Simulation summary

We ran HSE on BaLaNO (space group R3m) and found that its calculated E_gap is 1.95 eV.